Calculations on ordered Sc0.5In0.25Ga0.25N (#10) ((001) in-plane biaxial strain of +2.4%, no out-of-plane cell relaxation) with DFT-r2SCAN yield a total energy per atom referenced to zero strain of 19.47 meV atom⁻¹ and a mean biaxial stress (tension positive) of 11.27 GPa.
Calculations on CoSiV (#216) ((001)-plane biaxial strain: +2.4%) with DFT-PBEsol yield a total energy per atom referenced to zero strain of 16.48 meV atom⁻¹ and a mean biaxial stress (tension positive) of 8.411 GPa.
Calculations on Y2LuAlO6 (R-3) (+2% biaxial strain in the (10-10) plane) with DFT-PBEsol yield a total energy per atom referenced to zero strain of 8.055 meV atom⁻¹ and a mean biaxial stress (tension positive) of 5.282 GPa.
Calculations on La2O2Se (I4/mmm) (+1% biaxial strain in the (001) plane, other dimensions held) with DFT-PBEsol yield a total energy per atom referenced to zero strain of 2.318 meV atom⁻¹ and a mean biaxial stress (tension positive) of 1.994 GPa.
With PET-MAD-S 1.6+D3(BJ) (machine-learned potential), we obtain for SnS2 (R-3m) (+1.6% biaxial strain in the (0001) plane, other dimensions held) a total energy per atom referenced to zero strain of 6.235 meV atom⁻¹ and a mean biaxial stress (tension positive) of 2.633 GPa.
Calculations on HP-Bi2O3 (P31c) (+1.6% biaxial strain in the (10-10) plane) with DFT-PBEsol yield a total energy per atom referenced to zero strain of 2.406 meV atom⁻¹ and a mean biaxial stress (tension positive) of 1.494 GPa.
Calculations on Ba2LaO6Ta (#12) ((001)-plane biaxial strain: -2%) with DFT (LDA) yield a total energy per atom referenced to zero strain of 7.357 meV atom⁻¹ and a mean biaxial stress (tension positive) of -3.691 GPa.
With r²SCAN+D3(BJ), we obtain for AgO2Sr (#12) ([001] axis strained uniaxially by -1.2%) a total energy per atom referenced to zero strain of 0.619 meV atom⁻¹ and a longitudinal stress in uniaxial tension (+) or compression (−) of -1.082 GPa.
With PET-MAD-S 1.6 (machine-learned potential), we obtain for D022 NbPd3 (+3.6% shear deformation between [110] and [001]) a total energy per atom referenced to zero strain of 6.341 meV atom⁻¹ and a shear stress τ of 3.691 GPa.
Calculations on Al3Mn4Si (#123) ((001)-plane biaxial strain: +2.25%) with MACE-MPA-0 (machine-learned potential) yield a total energy per atom referenced to zero strain of 1.932 meV atom⁻¹ and a mean biaxial stress (tension positive) of 0.624 GPa.
With DFT (LDA), we obtain for γ-N4Si3 (#227) (under uniaxial strain of +2.4% in the [001] direction, other dimensions fixed) a total energy per atom referenced to zero strain of 7.300 meV atom⁻¹ and a longitudinal stress in uniaxial tension (+) or compression (−) of 12.57 GPa.
With DFT (LDA), we obtain for wurtzite GaP (#186) ((11-20)-plane biaxial strain: +3%) a total energy per atom referenced to zero strain of 21.01 meV atom⁻¹ and a mean biaxial stress (tension positive) of 5.432 GPa.